Computed values

We ran harmonic transition-state theory on r2SCAN+rVV10//rev-vdW-DF2 on the elementary step CHCHCC* + * → C2H2* + C2* on Mo(110) (remark: the same calculation in rev-vdW-DF2 missed its lab check on barriers) and found that its 200 °C forward rate constant, log10(k/s⁻¹) is 10.7, its 300 °C forward rate constant, log10(k/s⁻¹) is 11.1, its 400 °C forward rate constant, log10(k/s⁻¹) is 11.4 and its log10 of the backward rate constant in site⁻¹ s⁻¹ at 300 °C and unit coverages is -0.1.
When *CH3F → *CH3 + *F over Ru(0001) is calculated with harmonic transition-state theory on r2SCAN+rVV10//rev-vdW-DF2 (remark: the same calculation in rev-vdW-DF2 missed its lab check on barriers), the 200 °C forward rate constant, log10(k/s⁻¹) is -0.9, the 300 °C forward rate constant, log10(k/s⁻¹) is 1.3, the 400 °C forward rate constant, log10(k/s⁻¹) is 2.8, the log10 of the backward rate constant in site⁻¹ s⁻¹ at 300 °C and unit coverages is -11.0 and the log10 of the reactive sticking coefficient at 300 °C is -9.9.
We ran harmonic transition-state theory on rev-vdW-DF2 on the reaction (EtCp)* + O* → cyclo[C(CHCH3)CHCHCHCH]* + OH* on Rh(211) (remark: this method missed its lab check on barriers) and found that its log₁₀(k_1/s⁻¹), forward step, per site with θ = 1 for each adsorbed reactant, T = 200 °C is 2.2, its log₁₀(k_1/s⁻¹), forward step, per site with θ = 1 for each adsorbed reactant, T = 300 °C is 4.0, its log₁₀(k_1/s⁻¹), forward step, per site with θ = 1 for each adsorbed reactant, T = 400 °C is 5.3 and its log10 of the backward rate constant in site⁻¹ s⁻¹ at 300 °C and unit coverages is -0.2.
When dissociation of adsorbed SiBr2I into SiBr2* and I* on Si-terminated C54 TiSi2(111) is calculated with harmonic transition-state theory on RPBE//rev-vdW-DF2, the 200 °C forward rate constant, log10(k/s⁻¹) is 12.1, the 300 °C forward rate constant, log10(k/s⁻¹) is 12.1, the 400 °C forward rate constant, log10(k/s⁻¹) is 12.2 and the log10 of the backward rate constant in site⁻¹ s⁻¹ at 300 °C and unit coverages is 10.2.
We ran harmonic transition-state theory on RPBE//rev-vdW-DF2 on *CHCF → *CCF + *H over Ir(111) and found that its 200 °C forward rate constant, log10(k/s⁻¹) is -1.6, its 300 °C forward rate constant, log10(k/s⁻¹) is 1.0, its 400 °C forward rate constant, log10(k/s⁻¹) is 2.8, its log10 of the backward rate constant in site⁻¹ s⁻¹ at 300 °C and unit coverages is 6.3 and its log10 of the reactive sticking coefficient at 300 °C is 0.0.